First-principles data

Q: What does r²SCAN give for Si-site Be at a perfect (undissociated) screw dislocation in Si in No. 227 (Burgers vector 1/2⟨110⟩, line along ⟨110⟩, core structure: glide set, reconstructed with a double period, one defect per 15.4 Å of line) (remark: not checked against measurements)?
A: The charge transition level ε(0/-1) at the dislocation core, relative to the bulk VBM is 0.30 eV, the charge transition level ε(-1/-2) at the dislocation core, relative to the bulk VBM is 0.54 eV, the charge transition level ε(0/-1) in the bulk, relative to the VBM is 0.10 eV and the charge transition level ε(-1/-2) in the bulk, relative to the VBM is 0.29 eV.

Q: What does r²SCAN give for Si-site Mg impurity at the basal 30° Shockley partial dislocation with C core in SiC in No. 186 (4H polytype, Burgers vector 1/3⟨1-100⟩, line along ⟨11-20⟩, glide plane (0001), core structure: glide set, with its core atoms paired along the line, one defect per 12.3 Å of line) (remark: not checked against measurements)?
A: The charge transition level ε(0/-1) at the dislocation core, relative to the bulk VBM is 0.63 eV, the charge transition level ε(-1/-2) at the dislocation core, relative to the bulk VBM is 1.47 eV, the charge transition level ε(+1/0) in the bulk, relative to the VBM is 0.06 eV, the charge transition level ε(0/-1) in the bulk, relative to the VBM is 0.43 eV and the charge transition level ε(-1/-2) in the bulk, relative to the VBM is 0.89 eV.